Calculated properties

crystal; space group; case; theory; remark; average Fermi velocity [×10⁵ m/s]
Pt2ZrIn; Fm-3m; r2SCAN structure; r²SCAN + SOC; the lattice has imaginary phonons at 295 K in one or more functionals; 6.55
HfNi4P2; P42/mnm; r2SCAN structure; r2SCAN; -; 2.87
LuCuAs2; P4/nmm; r2SCAN structure; LAK; -; 12.1
Li2La2Si3; Cmcm; r2SCAN structure, axes a < c < b; HSE06; -; 5.13
Lu4NiGa12; Im-3m; r2SCAN structure; PBEsol; -; 6.70
AlB2-type yttrium diboride; -; r2SCAN structure; r²SCAN + SOC; -; 6.76
Mg2Ni3Si Laves phase; -; r2SCAN structure; HSE06; -; 7.38
V2P (divanadium phosphide); Pnma; r2SCAN structure, axes b < a < c; LAK; -; 3.49
Cu3AsS4; P-43m; r2SCAN structure; r2SCAN; -; 3.86
KAu4In6; P-6m2; r2SCAN structure; r2SCAN; -; 9.42
CrB-type yttrium monosilicide; -; r2SCAN structure, axes c < a < b; HSE06; -; 5.98
La3Pd4Si4; Immm; r2SCAN structure, axes a < b < c; HSE06; -; 5.06
fluorite-type lanthanum dihydride; Fm-3m; r2SCAN structure; r2SCAN; -; 5.59
TaN (tantalum(III) nitride); P-62m; r2SCAN structure; r²SCAN + SOC; -; 7.60
Sc4Ir7Si6; Im-3m; r2SCAN structure; PBEsol; -; 3.30
CaAgBi; P6_3/mmc; r2SCAN structure; PBEsol; "without dispersion, so weakly bound layers or chains may lie too far apart; its Fermi surface is small, so slight doping could change this greatly"; 5.09
La2Rh2In; P4/mbm; r2SCAN structure; PBEsol; -; 3.60
NiRhP; P-62m; r2SCAN structure; LAK; -; 3.41
HfCuGe2; P4/nmm; r2SCAN structure; HSE06; -; 7.91
Y3Ni4B4C3; I4/mmm; r2SCAN structure; r²SCAN + SOC; -; 4.19
Ta3Ga2; P4/mbm; r2SCAN structure; LAK; -; 6.04
B2 HfOs; -; r2SCAN structure; HSE06; -; 9.01
LuOsB2; Pnma; r2SCAN structure, axes b < a < c; r²SCAN + SOC; -; 2.02
Rh2Ga9; Pc; r2SCAN structure, axes b < a < c; r2SCAN; -; 5.53
Lu5In3; P6_3/mcm; r2SCAN structure; r2SCAN; a lower, magnetic state may exist; 2.20
RbAu4In6; P-6m2; r2SCAN structure; LAK; -; 9.49
La3Nb2N6; I4/mmm; r2SCAN structure; HSE06; -; 7.86
SrGaGe; P6_3/mmc; r2SCAN structure; LAK; -; 4.98
tetragonal dimolybdenum nitride; -; r2SCAN structure; LAK; the lattice has imaginary phonons at 295 K in one or more functionals; 4.67
L12 TiPd3; -; r2SCAN structure; PBEsol; -; 4.40
KAu4In2; I4/mcm; r2SCAN structure; r2SCAN; -; 9.88
C15 CaPt2; Fd-3m; r2SCAN structure; LAK; -; 5.50